Simulation summary

| formula | space group | case | theory | result |
|---|---|---|---|---|
| In2Ga5As6Sb | R3m, rhombohedral | neutral gallium-on-indium antisite defect (Ga_In) (next to 4 As), 42 atoms/cell | r²SCAN | theoretical gap between the highest occupied and lowest unoccupied levels 0.000 eV |
| Pb4Sn4Se3Te5 | Cm, monoclinic | bismuth-for-lead substitution (Bi_Pb) (site 1 of 3), 1 out of 8 | GGA-PBEsol | theoretical gap between the highest occupied and lowest unoccupied levels 0.000 eV |
| Ru3Sn7 | Im-3m, cubic | iron-for-tin substitution (Fe_Sn) (7-fold site), 1 out of 28 | HSE12s | theoretical gap between the highest occupied and lowest unoccupied levels 0.000 eV; maximum site-projected spin moment 3.833 μB |
| Mg3WN3 | Cmcm, orthorhombic | oxygen-for-nitrogen substitution (O_N) (site 1 of 2), 8.33% O doping | r²SCAN | theoretical gap between the highest occupied and lowest unoccupied levels 0.000 eV |
| M'-type LuTaO4 | - | cerium-for-lutetium substitution (Ce_Lu), 1 out of 4 | HISS | theoretical gap between the highest occupied and lowest unoccupied levels 3.837 eV; total spin magnetic moment of the cell 1 μB; maximum site-projected spin moment 0.931 μB |
| GaP | - | bismuth-for-phosphorus substitution (Bi_P), 12.5% Bi doping | SOGGA11 | theoretical gap between the highest occupied and lowest unoccupied levels 0.036 eV |
| WMo3S4Te4 | Cm, monoclinic | neutral tungsten-on-tellurium antisite defect (W_Te) (site 1 of 4), 24 atoms/cell | HSE | theoretical gap between the highest occupied and lowest unoccupied levels 0.126 eV |
| BaWO4 | C2/c, monoclinic | zinc-for-tungsten substitution (Zn_W), 1 out of 4 | r²SCAN | theoretical gap between the highest occupied and lowest unoccupied levels 1.245 eV |